With transition-state theory on rev-vdW-DF2//r2SCAN+rVV10, we obtain for ethanol adsorbed on amorphous TiO2 with 4.1 OH per nm² (1.46 nm² cell) (remark: not checked against measurements; one patch of a glass that a learned potential made) a Arrhenius activation energy of molecular desorption (250 °C) of 0.96 eV, a log10 of the rate constant of molecular desorption in s⁻¹ (150 °C) of 6.2, a log10 of the rate constant of molecular desorption in s⁻¹ (250 °C) of 8.4, a log10 of the rate constant of molecular desorption in s⁻¹ (350 °C) of 9.9 and a log10 of the rate constant of molecular desorption in s⁻¹ (450 °C) of 10.9.
With DFT (PBEsol), we obtain for tetragonal (P42/nmc) ZrO2 with Gd on 6.25% of the cation sites and compensating vacancies on 1.56% of the O sites (clamped to the polar phase's (111) plane at 0% biaxial strain, in its own lowest orientation, one quasi-random Zr30Gd2O63 cell) (remark: not checked against measurements) a mean optical permittivity of 5.51.
Calculations on gaseous W((CH3)3CN)2(N(CH3)2)2 (10 Pa in N2 diluent (100 Pa)) with unimolecular rate theory on r2SCAN-D4//PBE0-D3(BJ) (remark: the same calculation in ωB97M-V missed its lab check on main-group rates) yield a log10 of an upper bound on the total one-step unimolecular decomposition rate in s⁻¹ (100 °C) of -15.7, a log10 of an upper bound on the total one-step unimolecular decomposition rate in s⁻¹ (200 °C) of -8.5, a log10 of an upper bound on the total one-step unimolecular decomposition rate in s⁻¹ (300 °C) of -3.6, a log10 of an upper bound on the total one-step unimolecular decomposition rate in s⁻¹ (400 °C) of -0.1 and a temperature at which an upper bound on the total one-step unimolecular decomposition rate reaches 0.01 s⁻¹ of 340 °C.
Calculations on the dissociation of adsorbed BCl2 into adsorbed BCl and Cl on Mo(111) with rev-vdW-DF2 (remark: not checked against measurements) yield a reaction energy (each species adsorbed separately) of -1.36 eV.
Calculations on NO adsorption on TiN(111) carrying a complete O overlayer in the positions of the next N plane (not dissociated, surface concentration 1.08E14 cm-2) with RPBE (remark: not checked against measurements; an idealized termination; a bond of the surface opens) yield an adsorption energy (negative if bound) of -0.91 eV.
With PBEsol ΔSCF on r2SCAN+rVV10 geometries, we obtain for a surface Ti atom (bonded to H and 8 Si, and to C of the adsorbate; level with the adsorbate-free surface's top heavy atom; one of 2 alike) beside intact adsorbed GaEt3 on clean (001)-oriented C54 TiSi2 surface (coverage 0.64 × 10¹⁴ cm⁻²) (remark: its lab check passed, but had no case like this; the thin slab distorts; the surface is metastable, as it has a lower form; its calibration, in a metal, may not carry over; at best metastable, as a reacted form is lower) a core-level Ti 2p3/2 binding energy (from the Fermi level, calibrated to one measured line) of 453.81 eV.
With optB88-vdW//r2SCAN+rVV10, we obtain for HfI4 adsorbed on a full inhibitor layer of bis(dimethylamino)dimethylsilane (bound by SiMe2(NMe2)2 → SiC4H12N* + C2H6N*; 1.3 per nm²) on clean tungsten (110) surface (supercell area of 1.48 nm²) (remark: not checked against measurements; it binds more strongly between the inhibitors) a molecular adsorption energy (negative if bound) of -0.69 eV.
With r2SCAN+rVV10, we obtain for wurtzite-type GaN with lanthanum substituted on 8.33% of the cation sites ((0001) film, biaxial strain ε = -1%, one quasi-random cation arrangement in a Ga44La4N48 cell) (remark: the same calculation in HSE06 missed its lab check) a calculated band gap (counting any defect levels) of 1.9 eV.
With PBE0-D3(BJ)//ωB97X-D3(BJ), we obtain for gaseous TiCl3(NEtMe) (name: trichloro(ethylmethylamido)titanium) (remark: not checked against measurements) a vertical ionization energy of 9.12 eV, a vertical electron affinity of 1.54 eV, an adiabatic electron affinity of 2.09 eV and an anion vertical detachment energy of 2.48 eV.
Calculations on monoclinic (P21/c) ZrO2 with Si on 6.25% of the cation sites (clamped to the polar phase's (111) plane at 0% biaxial strain, in its own lowest orientation, one quasi-random Zr30Si2O64 cell) with DFT (PBEsol) (remark: not checked against measurements; the monoclinic phase is strongly distorted) yield an energy relative to the polar Pca21 film of 15.8 meV per formula unit.
With LAK on r2SCAN geometries, we obtain for an O atom (bonded to 1 In and 3 Zn; 3.86 Å from the defect) at an O vacancy holding two H (charge +2; as one H on metal and a hydroxyl; the missing O was bonded to 3 In; nearest metals In at 2.1 Å, In at 2.2 Å, In at 2.9 Å, Zn at 3.5 Å and In at 3.6 Å) in amorphous InZnO_x (In/Zn = 1/5) (remark: such values missed their lab check; a learned potential made the glass) a quadrupole coupling C_Q of ¹⁷O of 1.49 MHz.
Calculations on a Si dangling bond backed by two C and one N near the nitrided SiO2/4H-SiC(11-20) interface (0.6 Å into the 4H-SiC from interface 1, total charge 0, reaction: Si-H + H2O → Si-OH + H2) with RPBE + transition-state theory with a kT/h prefactor (remark: one path at one site in one model; not checked against measurements) yield a log10 of the zero-point-corrected forward rate per second (at 125 °C) of 3.2, a log10 of the zero-point-corrected forward rate per second (at 400 °C) of 7.4, a log10 of the zero-point-corrected reverse rate per second (at 125 °C) of -4.1 and a log10 of the zero-point-corrected reverse rate per second (at 400 °C) of 3.1.